Simulation summary

Formula	Method	Remark	Result
P63/mmc Mg(10-10) on I41md NbAs(101), fit 3	r²SCAN+rVV10	-	work of separation per unit area 1.85 J/m2; shortest interatomic distance across the interface 2.54 angstrom; contact potential difference Φ(Mg) − Φ(NbAs) -0.740 eV
bcc Cr(100)/hexagonal BeO(10-10) junction	r²SCAN+rVV10	this method failed a lab check: work of separation	work of separation per unit area 1.06 J/m2
TiN(001) in contact with Ta-terminated TaN(10−11) (tungsten carbide type)	r²SCAN+rVV10	-	interface separation energy 2.65 J/m2; effective work of adhesion min(W_sep, 2γ_metal) 2.65 J/m2; contact angle 60.7 degrees; interface spacing 2.25 angstrom
bct In(101)/orthorhombic VB(001) junction, fit 4	r²SCAN+rVV10	-	work of separation per unit area 2.42 J/m2; shortest interatomic distance across the interface 2.33 angstrom; contact potential difference Φ(In) − Φ(VB) -0.00114 eV
TiO2(110) (P42/mnm)/tetragonal AlInAs2(100) [zincblende (110)] junction	r²SCAN+rVV10	-	work of separation per unit area 0.644 J/m2; shortest interatomic distance across the interface 1.79 angstrom; interface dipole 0.129 eV
tetragonal Ta2Si(101)/monoclinic NbSb2(001) junction, fit 2	r²SCAN+rVV10	-	work of separation per unit area 3.44 J/m2; shortest interatomic distance across the interface 2.51 angstrom; contact potential difference Φ(Ta2Si) − Φ(NbSb2) 0.349 eV
hexagonal HfB2(0001)/cubic Cs2GeF6(111) junction	r²SCAN+rVV10	this method failed a lab check: work of separation	work of separation per unit area 1.61 J/m2
I4/mmm OsAl2(001) on 6H SiC(10-10)	r²SCAN+rVV10	-	work of separation per unit area 3.30 J/m2; shortest interatomic distance across the interface 1.99 angstrom; interface dipole -1.24 eV